Simulation summary

crystal & space group & functional & remark & result \\
\hline
chalcopyrite AlCuSe2 & - & DFT-r2SCAN & - & Frohlich binding (hole) 20 meV; Frohlich binding (electron) 9 meV \\
zinc-blende MgSe & - & DFT-r2SCAN & - & Frohlich binding (hole) 79 meV; Frohlich binding (electron) 30 meV \\
cubic BaSnO3 & Pm-3m & DFT-r2SCAN & - & Frohlich binding (hole) 205 meV; Frohlich binding (electron) 71 meV \\
ordered Ga1.5Al0.5O3 & No. 2 & DFT-r2SCAN & - & Frohlich binding (hole) 412 meV; Frohlich binding (electron) 106 meV \\
rhombohedral WS2 & - & DFT-r2SCAN & - & Frohlich binding (hole) 0.1 meV; Frohlich binding (electron) 0.1 meV \\
corundum-type Nb2Mg4O9 & - & DFT-r2SCAN & - & Frohlich binding (hole) 338 meV; Frohlich binding (electron) 260 meV \\
MgCN2 & No. 166 & DFT-r2SCAN & - & Frohlich binding (hole) 235 meV; Frohlich binding (electron) 195 meV \\
Sn2OF5 & No. 12 & DFT-r2SCAN & - & Frohlich binding (hole) 326 meV; Frohlich binding (electron) 144 meV \\
WSeS & No. 164 & DFT-r2SCAN & - & Frohlich binding (hole) 0.4 meV; Frohlich binding (electron) 0.3 meV \\
InMgF5 & No. 15 & DFT-r2SCAN & - & Frohlich binding (hole) 589 meV; Frohlich binding (electron) 207 meV \\
ordered GeSe0.5S0.5 & No. 11 & DFT-r2SCAN & - & Frohlich binding (hole) 22 meV; Frohlich binding (electron) 14 meV \\
ScYO3 & No. 62 & DFT-r2SCAN & - & Frohlich binding (hole) 231 meV; Frohlich binding (electron) 344 meV \\
3R-MoTe2 & - & DFT-r2SCAN & - & Frohlich binding (hole) 3 meV; Frohlich binding (electron) 2 meV \\
schafarzikite-type MgSb2O4 & - & DFT-r2SCAN & - & Frohlich binding (hole) 173 meV; Frohlich binding (electron) 139 meV \\
6H-SiC & P63mc & DFT-r2SCAN & - & Frohlich binding (hole) 72 meV; Frohlich binding (electron) 57 meV \\
NiCs3F7 & No. 127 & DFT-r2SCAN & The zero-point shift is larger than 1.5 eV, far beyond any that we have tested, so it's doubtful; By 300 K the gap moves by over half of itself, which is too much for a theory of second order & Frohlich binding (hole) 343 meV \\